Calculated properties

complex of one oxygen vacancy and 2 chlorine atoms near the a-SiO2/a-InGaZnO4 interface, 0.8 Å into the amorphous InGaZnO4 from interface 1 | HISS (remark: one site in one model; a metastable level in HSE06; includes a wider rearrangement of the stack; its depth differs with its charge; the same calculation in HSE06 missed its lab check) | transition level above valence band of amorphous InGaZnO4 (+2/+1): 1.63 eV
interstitial O atom in the vicinity of the a-Al2O3/a-InGaZnO4 interface, 0.8 Å into the amorphous InGaZnO4 from interface 1, bonded to 1 O at charge +2, bonded to 1 Al + 1 Ga + 1 Zn at charge -2 | TASK (remark: one site in one model; a metastable level in HSE06; the glass itself may hold the carrier; the same calculation in HSE06 missed its lab check) | transition level above valence band of amorphous InGaZnO4 (+1/0): 0.90 eV
O-vacancy defect near the interface of an amorphous HfO2 film on amorphous InGaZnO4, 5.2 Å into the amorphous InGaZnO4 from interface 2, at a site bonded to 1 Ga + 2 In | TASK (remark: one site in one model; one charge is only metastable; the glass itself may hold the carrier; includes a wider rearrangement of the stack; not converged with the cell's size; a lower structure may be missing; the same calculation in HSE06 missed its lab check) | transition level above valence band of amorphous InGaZnO4 (+2/+1): 2.85 eV